compound, symmetry, theory, average volume per atom [Å3/atom]
Hf2ZrInC, P4/mmm, r2SCAN, 18.5